formula & symmetry & functional & remark & result & measured \\
\hline
Ta3GeC & Cmcm & r2SCAN meta-GGA & - & states at Fermi level with spin-orbit coupling 0.39 per eV per atom & - \\
In4SnSe7 & Pmn21 & r2SCAN+rVV10 & - & energy above hull 32 meV/atom; cohesive energy 3.36 eV/atom; density 5.12 g/cm³; formation energy with spin-orbit coupling -0.607 eV/atom & - \\
IrBrCl6 & C2/c & r2SCAN+rVV10 & - & volume 25.5 Å³/atom & - \\
FeRuO4 & P21/c & r2SCAN+U & - & electron density of states mass 6.7 m_e; effective density of conduction states at 300 K 4.4e+20 per cm³; distance to the next conduction band of its spin 0.18 eV; hole mass 1.2 m_e; hole density of states mass 1.3 m_e; effective density of valence states at 300 K 3.9e+19 per cm³ & - \\
TaNiRhIr & Pmmm & r2SCAN meta-GGA & - & field gradient Vzz (Ta) 5.37 ×10²¹ V/m²; field gradient's asymmetry (Ta) 0.81; quadrupole coupling size (Ta) 412 MHz; highest NQR line (Ta) 82.0 MHz; field gradient Vzz (Ni) -0.50 ×10²¹ V/m²; field gradient's asymmetry (Ni) 0.67 & - \\
Sr4SiAs4 & P-43n & r2SCAN+rVV10 & - & mean Bader basin volume (Sr) 20.5 Å³; mean Bader basin volume (Si) 13.1 Å³; mean Bader basin volume (As) 40.5 Å³ & - \\
BaV2O6 & C2/m & r2SCAN meta-GGA & elastically unstable & elastic constant (C11) 14.8 GPa; elastic constant (C12) 1.8 GPa; elastic constant (C13) 17.0 GPa; elastic constant (C22) 124 GPa; elastic constant (C23) 23.4 GPa; elastic constant (C33) 47.1 GPa & - \\
CaLaCrMoO6 & Pc & r2SCAN+U shifted to the HSE06 gap & - & refractive index at 589 nm (at 24° from c) 1.69; refractive index at 589 nm (at 12° from a) 2.00; refractive index at 589 nm (along b) 2.02 & - \\
LiTlZrF6 & P-31c & r2SCAN meta-GGA & - & energy of formation -3.38 eV/atom & - \\
YMgPd2In4 & Amm2 & r2SCAN meta-GGA & - & states at the Fermi level per eV per atom of its element (Y 4d) 0.68; states at the Fermi level per eV per atom of its element (Pd 4d) 0.14; states at the Fermi level per eV per atom of its element (In 5s) 0.055; states at the Fermi level per eV per atom of its element (In 5p) 0.35 & - \\
Zr3Rh2Ir & Cmmm & r2SCAN meta-GGA & - & interband ε2 (3 eV) 12; interband ε2 (5 eV) 12 & - \\
Cd3Zn3(BO3)4 & R3 & r2SCAN meta-GGA & - & mean Bader basin volume (Cd) 15.5 Å³; mean Bader basin volume (Zn) 10.4 Å³; mean Bader basin volume (B) 1.6 Å³; mean Bader basin volume (O) 14.0 Å³ & - \\
Tl2WO4 & P-3m1 & r2SCAN meta-GGA & elastically unstable & density 7.79 g/cm³ & Tl2WO4 (hexagonal): density 7.854 g/cm³ \\
Ba2AlSbS5 & Pnma & r2SCAN+rVV10 & - & field gradient Vzz (Ba) -2.42 ×10²¹ V/m²; field gradient's asymmetry (Ba) 0.88; quadrupole coupling size (Ba) 13.8 MHz; highest NQR line (Ba) 7.74 MHz; field gradient Vzz (Al) 1.60 ×10²¹ V/m²; field gradient's asymmetry (Al) 0.90 & - \\
RbS3 & P-1 & r2SCAN+rVV10 & - & distance to the next valence band 0.67 eV & - \\
Sr2CuAuAs2 & P-6m2 & r2SCAN meta-GGA & - & energy of formation -0.98 eV/atom & - \\
Ca2Ni3Si5 & Ibam & r2SCAN meta-GGA & - & electrons per atom (filled shells, Ni 3d) 8.9; band centre from the Fermi level (filled shells, Ni 3d) -2.45 eV; electrons per atom (filled shells, Si 3p) 3.1; band centre from the Fermi level (filled shells, Si 3p) -3.76 eV & - \\
Cu5Au2Ga & I4/mmm & r2SCAN meta-GGA & - & interband ε2 (3 eV) 7.5; interband ε2 (5 eV) 5.6 & - \\
AuSc7S5 & Cmcm & r2SCAN meta-GGA & - & states at Fermi level with spin-orbit coupling 0.55 per eV per atom & - \\
SrCaAl2Si2 & P-3m1 & r2SCAN meta-GGA & - & plasma frequency 4.04 eV; rms Fermi velocity 6.34 ×10⁵ m/s; resistivity times mean free path 19.7 ×10⁻¹⁶ Ω m²; lowest plasma frequency 3.03 eV; highest plasma frequency 4.46 eV; resistivity times mean free path along best axis 16.4 ×10⁻¹⁶ Ω m² & - \\
SrYPd2 & P4/mmm & r2SCAN meta-GGA & - & nearest neighbours (Y–Pd) 2.96 Å; nearest neighbours (Sr–Pd) 3.31 Å & - \\
RbFeF4 & P4/mbm & r2SCAN+U & - & electron density of states mass 38 m_e; effective density of conduction states at 300 K 5.8e+21 per cm³; distance to the next conduction band of its spin 0.00 eV; hole mass 5.5 m_e; hole density of states mass 9.9 m_e; effective density of valence states at 300 K 7.8e+20 per cm³ & - \\
TiWMn2 & P4/mmm & r2SCAN meta-GGA & - & plasma frequency 4.15 eV; rms Fermi velocity 5.99 ×10⁵ m/s; resistivity times mean free path 18.0 ×10⁻¹⁶ Ω m²; lowest plasma frequency 3.85 eV; highest plasma frequency 4.30 eV; resistivity times mean free path along best axis 17.2 ×10⁻¹⁶ Ω m² & - \\
La2Pt3Sn & P63/mmc & r2SCAN meta-GGA & - & mean interband ε2 from 800 to 2500 nm 27 & - \\